Computed values

Calculations on Si2H6 adsorbed on dried amorphous SiO₂ surface exposing strained Si sites (free OH density 1.4 nm⁻²) (A = 1.45 nm² per cell) with transition-state theory on r²SCAN+rVV10 (remark: not checked against measurements; a lower, reacted state exists; one patch of a glass that a learned potential made; the slab has a lower form) yield a Arrhenius activation energy of molecular desorption (250 °C) of 0.39 eV, a log10 of the prefactor of molecular desorption in s⁻¹ (250 °C) of 15.6, a log10 of the rate constant of molecular desorption in s⁻¹ (150 °C) of 11.0, a log10 of the rate constant of molecular desorption in s⁻¹ (250 °C) of 11.9, a log10 of the rate constant of molecular desorption in s⁻¹ (350 °C) of 12.5 and a log10 of the rate constant of molecular desorption in s⁻¹ (450 °C) of 12.9.
Calculations on a H interstitial defect in bcc molybdenum (in the lowest-lying minimum on its diffusion path) with r2SCAN (remark: the same calculation in PBEsol missed its lab check) yield a lowest principal value of the elastic dipole (positive if it expands the crystal) of 4.8 eV, a middle principal value of the elastic dipole (positive if it expands the crystal) of 5.3 eV and a highest principal value of the elastic dipole (positive if it expands the crystal) of 5.3 eV.
With r²SCAN + T-matrix and Boltzmann transport, we obtain for Se on the N site in wurtzite aluminum nitride in P6₃mc (-1 charge state, 1 × 10²⁰ defects per cm³, excluding scattering by free carriers, isotropic average) (remark: this method missed its lab check on dopants that give free carriers; the defect's scattering is probably a little low) a lattice thermal conductivity at 300 K (with only the defect's force-constant change) of 173 W/(m K).
With a collision-limit estimate on r²SCAN-D4//PBE0-D3(BJ), we obtain for the gas-phase reaction In(OtBu)3 → In(OtBu)2 + OtBu (remark: not checked against measurements) a log10 of an upper bound on the high-pressure rate constant in s⁻¹ (200 °C) of -10.2, a log10 of an upper bound on the high-pressure rate constant in s⁻¹ (300 °C) of -4.7 and a log10 of an upper bound on the high-pressure rate constant in s⁻¹ (400 °C) of -0.9.